Simulation summary

The (0001) surface of YMg3N3 (P63/mmc) was studied in DFT (r2SCAN) (remark: may be polar), where its surface energy equals 1.7 J/m2.
Ca5Cd3O8 (R-3m) was studied in r2SCAN+rVV10, where its density equals 5.20 g/cm³, its energy above competing phases equals 2 meV/atom and its cohesive energy equals 4.92 eV/atom.
Within DFT (r2SCAN), the (0001) surface of Zr2TaAlC2 (P63/mmc) is found to have a surface energy of 2.0 J/m2.
Within r2SCAN+rVV10, Ni<sub>3</sub>Sn<sub>2</sub>Ir<sub>4</sub>Te<sub>6</sub> (#164) (remark: the magnetic order is undecided) is found to have a largest atomic moment of 0.26 μB, a magnetisation of 0.00 T, a size of the spin polarisation at Fermi level of 0.00 % and a lead of parallel spins over the best other order of -1 meV per magnetic atom.
a (105)-oriented Ni<sub>2</sub>Pt<sub>3</sub> surface (#139) was studied in DFT (r2SCAN), where its adsorption energy of H by r2SCAN equals -0.51 eV, its adsorption energy of S by r2SCAN equals -1.71 eV and its adsorption energy of H less that of S by r2SCAN equals 1.20 eV.
a (001)-oriented NaAgNi<sub>2</sub>V<sub>2</sub>O<sub>8</sub> surface (#2) (slab: large) was studied in the study of adsorption in HSE06 (starting from r2SCAN+rVV10's structures), where its adsorption energy of CO by HSE06 equals -0.77 eV.
Cl on S's site in Na2PbS2 (P-3) was studied in a hydrogen-like model (on r2SCAN's band mass) (remark: a hydrogen-like estimate), where its dopant donor level below the conduction-band bottom equals 0.01 eV and its defect's deepest level, from the nearer band edge equals 0.01 eV.
The neutral nitrogen vacancy in MnTi<sub>2</sub>N<sub>3</sub> (#139) was studied in DFT (r2SCAN), where its change of the net moment by a vacancy equals 0.06 μB.